Formula; Symmetry; Case; measured; Method; Remark; Result
tetragonal Au5Ag2Cu(100) surface; I4/mmm; 10.0 Å film; -; r2SCAN; doubtful; average DOS within approximately ±0.2 eV of the Fermi level 0.278 states/eV per atom
tetragonal V8Ni(100) surface; I4/mmm; 4.3 Å film; -; HSE06; doubtful: the cells may be in different spin or electronic states, so their differences needn't come from the stated change; average DOS within approximately ±0.2 eV of the Fermi level 0.522 states/eV per atom
Mg5Zr4; I4/mmm; -; -; LDA; -; average DOS within approximately ±0.2 eV of the Fermi level 0.741 states/eV per atom
tetragonal BaRh2GeP(100) surface; I4mm; 4.0 Å film; -; vdW-DF3-opt1; doubtful; average DOS within approximately ±0.2 eV of the Fermi level 0.638 states/eV per atom
hexagonal Ti6PtTe2(10-10) surface; P-62m; 12.5 Å film; -; r2SCAN+SOC; -; average DOS within approximately ±0.2 eV of the Fermi level 1.118 states/eV per atom
cubic TiPdCuIn(110) surface; F-43m; 11.1 Å film; -; LDA; -; average DOS within approximately ±0.2 eV of the Fermi level 0.812 states/eV per atom
ZrRhAs; P-62m; (10-10) surface, 22.9 Å film; -; r2SCAN; doubtful: the cell's symmetry or starting geometry may have kept it from a lower structure; average DOS within approximately ±0.2 eV of the Fermi level 0.450 states/eV per atom
La3Ni3Ge2; -; slab cut parallel to the (001) plane, about 8 Å thick (on the ordered crystal's own axes), with Sc for the outermost La; -; PBEsol; -; average DOS within approximately ±0.2 eV of the Fermi level 1.303 states/eV per atom
orthorhombic RhCo5Ni2(100) surface; Pmmn; 10.1 Å film; -; PBEsol; -; "average DOS within approximately ±0.2 eV of the Fermi level 0.982 states/eV per atom; spin polarization near E_F -59.86 %; maximum site-projected spin moment 1.870 μB"
monoclinic Pt2GaSi(001) surface; P2_1/m; 6.2 Å film; -; LDA; -; average DOS within approximately ±0.2 eV of the Fermi level 0.402 states/eV per atom
MnFe7; I4/mmm; (100) surface, 5.9 Å film; -; vdW-DF2; -; "average DOS within approximately ±0.2 eV of the Fermi level 1.358 states/eV per atom; spin polarization near E_F -0.65 %; maximum site-projected spin moment 2.531 μB"
monoclinic ScNi8P2(001) surface; C2/m; 20.2 Å film; -; PBEsol; -; average DOS within approximately ±0.2 eV of the Fermi level 0.705 states/eV per atom
trigonal Y2ZrN3; P-3m1; -; -; HSE06; -; average DOS within approximately ±0.2 eV of the Fermi level 0.160 states/eV per atom
La3AuGa3Ge2; P-62m; (10-10) surface, 12.6 Å film; -; HISS; -; average DOS within approximately ±0.2 eV of the Fermi level 0.300 states/eV per atom
Ir2NiGe4; -; slab cut parallel to the (001) plane, about 11 Å thick (on the ordered crystal's own axes), with Co for the outermost Ir; -; HISS; -; average DOS within approximately ±0.2 eV of the Fermi level 0.359 states/eV per atom
Ru3Ga2Al; -; slab cut parallel to the (010) plane, about 13 Å thick ({110} on the underlying cubic axes), with Ge for the outermost Ga; -; PBEsol; -; average DOS within approximately ±0.2 eV of the Fermi level 0.848 states/eV per atom
hexagonal SrCuBi(11-20) surface; P-6m2; 13.6 Å film; -; r2SCAN; -; average DOS within approximately ±0.2 eV of the Fermi level 0.139 states/eV per atom
rhombohedral SrAu6Ge; R-3m; -; -; HSE06; -; average DOS within approximately ±0.2 eV of the Fermi level 0.281 states/eV per atom
orthorhombic Sr2PdAuIn4(010) surface; Amm2; 9.1 Å film; -; HSE06; doubtful; average DOS within approximately ±0.2 eV of the Fermi level 0.481 states/eV per atom
AgSn2Se3; Immm; (010) surface, 11.4 Å film; -; LDA; -; average DOS within approximately ±0.2 eV of the Fermi level 0.336 states/eV per atom
orthorhombic V2Ni3(110) surface; Cmcm; 8.3 Å film; -; LDA; -; "average DOS within approximately ±0.2 eV of the Fermi level 1.297 states/eV per atom; spin polarization near E_F 14.47 %; maximum site-projected spin moment 0.791 μB"
cubic Fe3Sn(111) surface; Pm-3m; 4.3 Å film; -; TM; -; "average DOS within approximately ±0.2 eV of the Fermi level 1.174 states/eV per atom; spin polarization near E_F -57.45 %; maximum site-projected spin moment 2.547 μB"
RuRh2Pt; I4/mmm; (100) surface, 3.8 Å film; -; r2SCAN; -; average DOS within approximately ±0.2 eV of the Fermi level 1.786 states/eV per atom
NpAs2; P4/nmm; -; ordered moment = 1.45 μB (single crystal, for Np, ferromagnetic phase below 18 K, moments along c, neutron diffraction); OFR2; -; "average DOS within approximately ±0.2 eV of the Fermi level 1.021 states/eV per atom; spin polarization near E_F 69.11 %; maximum site-projected spin moment 2.969 μB"